DFT results

* NiHgF6 [R-3]: TPSS theoretical largest spacing between adjacent energy levels near the Fermi level 1.453 eV, theoretical HOMO-LUMO gap 1.453 eV
* Nb4CoAs [P4/mcc]: PBEsol elastic stiffness constant C33 345.1 GPa, elastic stiffness constant C44 98.63 GPa, ν (Hill average) 0.286, isotropic aggregate VP 6.167 km s⁻¹, polycrystalline transverse sound velocity 3.375 km s⁻¹, θD^el 445.2 K
* MnK2Cl4Br2 [I4/mmm, #139]: r2SCAN+rVV10 maximum spin magnetic moment on a single atom 3.050 Bohr magnetons
* Al4PtCo3 [P4/mmm, #123], germanium substitutional on aluminum (GeAl), 1 in every 16 substituted: PBEsol DOS near EF (about ±0.4 eV) 0.486 states/eV per atom
* Rb4OBr2 (1 0 0) surface [I4/mmm, #139], thickness t = 13.5 Å: r2SCAN EA 1.28 eV
* D03-ordered triiron aluminide, gallium substitutional on iron (GaFe) (next to 8 Fe), dopant: Ga, 4.17%: r2SCAN DOS near EF (about ±0.4 eV) 0.757 states/eV per atom, spin polarisation in the vicinity of the Fermi level -54.02 %, net spin magnetisation per cell 56.2 Bohr magnetons, maximum spin magnetic moment on a single atom 2.688 Bohr magnetons
* ScAs3S6 [P2_1/m, #11], oxygen substitutional on sulfur (OS) (site 2 of 6), 1 in every 24 substituted: rVV10 energy of substitution -1.12 eV
* Cd6SSe5 [P31m, #157], neutral oxygen at an interstitial site (O_i), 36-atom supercell, referenced to the pure elements: SevenNet-l3i5+D3(BJ) (machine-learned potential) formation energy E_f -0.08 eV
* GeSi5 [P2/c, #13], neutral germanium antisite on the silicon site (GeSi) (site 1 of 3), supercell size: 48 atoms, chemical potential limit: Ge-rich: r2SCAN formation energy E_f 0.03 eV
* NiAg2Sr2O2Se2 (1 0 0) surface [I4/mmm, #139], thickness t = 7.9 Å: HISS (remark: doubtful: it includes the strain energy of another functional's geometry) surface formation energy 0.94 J/m^2
* wolframite-type MgMoO4 [P2/c], Zr substituting for Mg, 1 in 4: r2SCAN net spin magnetisation per cell 2 Bohr magnetons
* ZnAg2CaF8 (0 1 0) surface [C2/m, #12], thickness t = 6.9 Å: HSE06 (remark: doubtful: it includes the strain energy of another functional's geometry) surface formation energy 0.29 J/m^2
* PdMnTe [R3m, #160], cadmium substitutional on manganese (CdMn), 1 in every 8 substituted: r2SCAN DOS near EF (about ±0.4 eV) 0.104 states/eV per atom, spin polarisation in the vicinity of the Fermi level -3.22 %, net spin magnetisation per cell 4.995 Bohr magnetons, maximum spin magnetic moment on a single atom 4.303 Bohr magnetons
* HfCs2Cl4Br2 [C2/m, #12]: PBEsol E_form -1.99 eV/atom
* Ta4Nb3 [R-3m], (0001) surface, 6.6 Å film: LDA vacuum work function 4.04 eV
* ordered Ag2CuAl3.5In0.5 [Cm, #8], pair arrangement: intermediate: PET-OMAD-S (machine-learned potential) pairwise interaction energy ΔE_int (positive = repulsive) 0.073 eV